binary-encounter-Bethe (BEB) theory on Hartree-Fock orbitals with an ωB97M-V threshold run on gaseous Te(SMe)2, name: bis(methanethiolato)tellurium (remark: this method missed its lab check) finished: maximum total electron-impact ionization cross section = 18.3 Å²
r²SCAN on HSE06 geometries run on 4H-SiC, antisite carbon on the silicon sublattice paired with magnesium replacing silicon, 4H, charge state 0, S = 1, Si(h) and Si(k) sites, approx. C1 symmetry (remark: the ground state is unsure) finished: spin population summed over all C atoms = 1.89 electrons, spin population summed over all Mg atoms = 0.05 electrons, spin population summed over all Si atoms = 0.06 electrons
r2SCAN meta-GGA run on ZnTe in F-43m, interstitial H, net spin 1 μB at charge 0 and 0 μB at charge -1 (remark: one charge is never the lowest (negative U); such values missed their lab check) finished: Franck–Condon relaxation energy in charge state -1 after a vertical transition from charge state 0 = 1.60 eV
transition-state theory with Eckart tunneling on ωB97M-V//ωB97X-D3(BJ) run on the gas-phase ligand exchange B(CH3)3 + Si(CH3)3(N(CH3)2) → B(CH3)2(N(CH3)2) + Si(CH3)4 (remark: not checked against measurements) finished: log10 of the ratio of reaction rate to collision rate at 100 °C in the high-pressure limit = -27.7, log10 of the ratio of reaction rate to collision rate at 200 °C in the high-pressure limit = -23.5, log10 of the ratio of reaction rate to collision rate at 300 °C in the high-pressure limit = -20.7, log10 of the ratio of reaction rate to collision rate at 400 °C in the high-pressure limit = -18.7
optB88-vdW//rev-vdW-DF2 run on IrF6 adsorbed on CO-precovered Ir(111) with 5.8 CO per nm², supercell area of 1.03 nm² (remark: the same calculation in rev-vdW-DF2 missed its lab check on clean surfaces; it binds differently on the clean surface) finished: change in E_ads with respect to the pristine surface (positive = less strongly bound) = 0.01 eV
HSE06 hybrid DFT run on Si vacancy with added 4 H near the interface of Si4O5N2 on Si(001), depth in Si = 1.0 Å, relative to interface 1 (remark: one site in one model; the defect moves or rebonds away from this site; not checked against measurements) finished: Eb relative to 4 free H atoms (positive if bound), at fixed charge q = +1 = 10.47 eV
harmonic transition-state theory on RPBE//rev-vdW-DF2 run on dissociation of adsorbed SiH2CH3 into adsorbed CH3 and SiH2 on Ni/Si-terminated NiSi(010) (lattice parameters b < a < c) finished: log10 of the site-normalized backward rate constant in s⁻¹ at unit coverages, 300 °C = 1.4
ωB97X-D3(BJ) run on pre-abstraction complex for RhH(CO)4 + NH2 → Rh(CO)4 + NH3 (gas phase), S = 1/2 finished: ΔS(298 K, 1 bar) relative to separated reactants = -102.9 J/(mol K), sum of Hirshfeld charges on the atoms of the first reactant = 0.01 e, summed atomic spin populations Σρ_spin of the reactant 1 fragment = 0.04
LAK ΔSCF on r²SCAN geometries run on amorphous phase of In-Ga-Zn-O with 2:1:3 cation stoichiometry, O atom (neighbours Ga at 1.84 Å (which has 4 O), Zn at 2.00 Å (5 O), Zn at 2.05 Å (4 O), Ga at 2.14 Å (5 O)), sample 7, generated by quenching, no defect introduced (remark: not checked against measurements; a learned potential made the glass) finished: O 1s BE shift vs. mean O BE of the defect-free film = -0.46 eV
HSE06 on r²SCAN geometries run on interstitial Co in a-SiOₓ with stoichiometry parameter x = 1.75, net charge +3, Fermi energy at midgap, cell average over ground-state sites (remark: not checked against measurements; the glass is a bond-switching model; charge or spin leaves the guest in some cells) finished: insertion energy relative to an isolated Co atom = 4.28 eV
DD-PBE0 on HSE06 geometries run on gallium nitride (GaN), platinum interstitial, q = +1, S = 1/2, approximately C1 symmetry finished: spin population summed over all Ga atoms = 0.01 electrons, spin population summed over all N atoms = 0.66 electrons, spin population summed over all Pt atoms = 0.34 electrons
B3LYP-D4/C-PCM run on sixth transition state in the aqueous cleavage of the Si-N bond of Si(NH2)2(OH)-NHSiH3 (a cluster model of silicon nitride) by HF with acetic acid, 3 further explicit waters, etchant at 1 mol/L, its parts already together, associative path; at this point: Si-N breaks finished: internuclear distance of the scissile Si–N bond to the leaving group = 2.683 Å, modulus of the imaginary frequency ωi = 87 cm-1
transition-state theory on rev-vdW-DF2//r²SCAN+rVV10 run on hydroxylated β-Ga2O3(010) surface (5.8 terminal OH nm⁻², 5.8 bridging OH nm⁻²), reaction O-H* + WF6 → O-WF5* + HF (first ligand exchange), 1.37 nm² supercell (remark: r2SCAN+rVV10 missed its lab check on barriers; a higher saddle may lie on the way; a lower path may exist; a more strongly bound state lies off this path) finished: log10 k (s⁻¹) for barrier crossing from the adsorbed state, 100 °C = 6.0, log10 k (s⁻¹) for barrier crossing from the adsorbed state, 200 °C = 7.4, log10 k (s⁻¹) for barrier crossing from the adsorbed state, 300 °C = 8.2, log10 k (s⁻¹) for barrier crossing from the adsorbed state, 400 °C = 8.9
r²SCAN on r²SCAN+rVV10 geometries run on HfO2(001) (monoclinic, hydroxylated, bridging OH at 7.6 nm⁻²), Cl atom (bonded to Hf; one of 2 alike) of intact adsorbed HfCl4, areal coverage of 0.95 per square nanometer (remark: partly dissociated, with a bond stretched by over 18%) finished: ground-state Bader charge of Cl = -0.61 e, q_Bader(Cl) with the core hole (hole charge included) = 0.09 e, adsorbate's uptake of Bader electrons in response to core ionisation (overstates the charge transfer) = 0.22, spread of the Cl 2p3/2 initial-state shifts across like atoms (highest minus lowest) = 0.19 eV
r²SCAN+rVV10 run on rhodium (100) surface, bare before adsorption, with 20.9 × 10¹⁴ Cl atoms/cm² adsorbed, 1.15 nm² supercell (remark: a rebuilt layer, which a real surface needn't reach; its electronic state is in doubt; r2SCAN+rVV10's magnetism here may be an artefact) finished: mean net Bader charge before modification, lifted surface Rh atoms bonded to 6 added Cl atoms = -0.04 e, mean Bader charge of lifted surface Rh bonded to 6 Cl from the added atoms, after modification = 0.97 e
RPBE run on Ti segregated to the coincidence interface between Ru(0001) and N-terminated TaN(0001) in the WC structure, Γ = 1/1.01 atoms/nm², 16:13 interface supercell, twisted by 13.9°, TaN lattice strained 2.2% and 2.2% (remark: not checked against measurements; an idealized interface, with no sites tried inside the TaN) finished: min E_seg vs. substitutional solute in bulk Ru (E_seg < 0: segregation favored) = -2.09 eV
r²SCAN with HSE06 band edges run on MgAl2O4 spinel, iron interstitial, best-case growth conditions for incorporation, μ_Fe = 0 eV with the elemental standard state as zero (remark: a lower state may be missing; an unsure finite-size correction; not checked against measurements) finished: ΔEf(q = +4) with the Fermi energy at the VBM = -5.12 eV, ΔEf(q = +3) with the Fermi energy at the VBM = -4.84 eV
HISS run on H_i in amorphous In2O3, N = 180 atoms, sample 7, EF − E_CBM = 0, with respect to ½H2 (remark: a learned potential made the glass; the activation energy is too high, to judge by measurements) finished: formation plus migration energy for long-range diffusion, from the lowest-energy site, charge state +1 = 0.08 eV
TASK run on interstitial H near the interfaces of the ZrO2/SiO2 stack on Si(001), 1.3 Å into the amorphous SiO2 from interface 1, the upper (001) face of Si against SiO2, bonded to 1 O at charge +1, bonded to 1 Si at charge -1 (remark: one site in one model; one charge is only metastable; its rebonding leaves an atom further out short of a bond; the same calculation in HSE06 missed its lab check) finished: E(+1/0) − EV, with EV of Si = -0.38 eV
binary-encounter-Bethe (BEB) theory on G0W0 levels//ωB97X-D3(BJ) run on gaseous GaMe2(iBu), name: isobutyldimethylgallium (remark: this method missed its lab check) finished: maximum total electron-impact ionization cross section = 21.9 Å²
CCSD(T)//ωB97X-D3(BJ) run on gas-phase dissociative ionization e⁻ + HfCl2(OiPr) → HfCl2⁺ + OiPr + 2 e⁻ (remark: not checked against measurements) finished: thermodynamic energy threshold E_thr at 0 K = 13.01 eV
r²SCAN on r²SCAN+rVV10 geometries run on NH2/NH-terminated β-Si3N4(0001) with 6.0 NH2 nm⁻² and 6.0 NH nm⁻², O atom (in a molecule with no bond to the surface; bonded to H and C; accepting an H bond from N, donating an H bond to N) of intact adsorbed tBuCOOH, areal coverage of 0.67 per square nanometer finished: ground-state Bader charge of O = -1.25 e, q_Bader(O) with the core hole (hole charge included) = -0.73 e, adsorbate's uptake of Bader electrons in response to core ionisation (overstates the charge transfer) = 0.15
HISS run on Si dangling bond (backed by two O and one Si) with added Br near the interface of SiO2 on Si(110), a-SiO2 side of interface 1, d = 1.4 Å (remark: one site in one model; shallow levels aren't counted; a lower structure may be missing) finished: Fermi-level-independent charge state within the band gap of Si = 0.00 e
r2SCAN meta-GGA run on amorphous Ga-Zn-O with Ga:Zn = 2:1, O atom (bonded to 3 Ga and 1 Zn; 2.76 Å from the defect) at interstitial H (charge +1; as a hydroxyl; nearest metals Ga at 2.4 Å, Ga at 2.5 Å, Zn at 2.5 Å, Ga at 2.6 Å and Ga at 3.4 Å) (remark: such values missed their lab check; a learned potential made the glass; includes a lasting rearrangement of the glass) finished: nuclear quadrupole coupling constant C_Q of ¹⁷O = -1.96 MHz, EFG asymmetry parameter η = 0.27
r²SCAN on r²SCAN+rVV10 geometries run on zinc-blende ZnS(110), with one H2S for each top Zn, a third of them split into SH and H, reacted HfCl4 (turned into Cl4H2HfS (with H2S from the slab, on S and Zn)), coverage 0.82 per nm² (remark: the surface is metastable, as it has a lower form; other products may be lower) finished: adsorption-induced vacuum level shift ΔE_vac (relative to the surface without adsorbate) = 0.75 eV
r²SCAN molecular dynamics run on Cl/Si(100) at a coverage of 8.5 nm⁻² (substrate initially bare with p(2×2) buckled dimers), recoil ejection of SiCl2 from the surface, single trajectory, recoil energy 6.226 eV, whole SiCl2 group kicked along the outward surface normal, 2 Si–Si bonds to the surface, group's Si atom 3.57 Å below the topmost atom, 1.18 nm² cell, 0 K finished: highest force resisting detachment of SiCl2 from the surface = 3.58 eV/Å, distance risen by the SiCl2 when the restoring force peaks = 1.18 Å, ejection angle from the surface normal as the SiCl2 clears the surface = 34 deg, lateral kinetic energy of SiCl2 as it clears the surface = 0.08 eV, internal kinetic energy of SiCl2 at the moment of escape = 0.06 eV, lattice kinetic energy as the departing SiCl2 clears the slab = 1.58 eV
DFT-LDA run on a bilayer of SnSSe (Se-Sn-S from the bottom) on SnSe2 midway between AbC AcB and AbC BaC stacking, sites lettered from the bottom, anions in capitals, strained to a common lattice (remark: not checked against measurements) finished: relative stacking energy (AbC AcB set to zero) = 33.49 meV per unit cell, d_int (distance between the layers' facing atomic planes) = 2.951 Å, out-of-plane potential difference (top minus bottom, in vacuum) = -290.2 mV
RPBE//rev-vdW-DF2 run on SiBr2I2 adsorbed on tetragonal MoSi2(110) with mixed Mo/Si termination (remark: the same calculation in rev-vdW-DF2 missed its lab check) finished: ΔE_ads (negative for stable adsorption) = -1.31 eV, formation energy ΔEf with respect to gaseous HBr, SiH4, HI and H2 = -3.78 eV
r²SCAN+rVV10 run on antipolar orthorhombic (Pbca) ZrO2 with Gd on 12.5% of the cation sites and compensating vacancies on 3.12% of the O sites, clamped to the polar phase's (111) plane at 0% biaxial strain, in its own lowest orientation, one quasi-random Zr28Gd4O62 cell finished: mean qB(Gd) = 2.21 e, mean qB(Zr) = 2.68 e, mean qB(O) = -1.35 e
RPBE//rev-vdW-DF2 run on H adatom on acetylacetonate-covered Mo(110) (1.7 ligands nm⁻²), 1.75 nm² cell, acac: acetylacetonate (remark: the same calculation in rev-vdW-DF2 missed its lab check on clean surfaces; the search may have missed a lower arrangement of the layer; the clean surface's cell may differ in width) finished: change in E_ads with respect to the pristine surface (positive = less strongly bound) = -0.10 eV
ωB97M-V on a saddle from the learned potential OrbMol-v2 run on ligand exchange between ReF6 and SiH3N(CH3)2 to give Re(N(CH3)2)F5 and SiH3F in the gas phase (remark: not checked against measurements; DFT didn't confirm this saddle; strong spin-orbit coupling is left out) finished: relative electronic energy of the doublet TS (separated reactants = 0) = -22.8 kJ/mol
HSE06 hybrid DFT run on monoclinic ZrO2 in P2_1/c, niobium replacing zirconium, q = 0, S = 1/2, approximately C1 symmetry finished: spin population summed over all Nb atoms = 0.77 electrons, spin population summed over all O atoms = 0.18 electrons, spin population summed over all Zr atoms = 0.04 electrons